Calculated properties

Task: estimate the SOGGA result for Cd₂Zn₃Se₃Te₂ in R3m, No. 160 (at 1.5 gigapascals).
Answer: theoretical electronic band gap 0.00 eV

Q: What does HSE06 give for scheelite-type ScVO₄ (biaxially strained by +1% in the (001) plane)?
A: The relative change in the (001) interplanar spacing is -0.944 %.